When C19H15BrN2O in P-1, triclinic is calculated with r2SCAN+rVV10, the shortest C–Br bond length is 1.90 Å.

We ran r2SCAN+rVV10 on BaSb in Pbca, orthorhombic and found that its nearest-neighbour spacing d(Sb–Sb) is 2.88 Å and its shortest Ba–Sb bond length is 3.47 Å.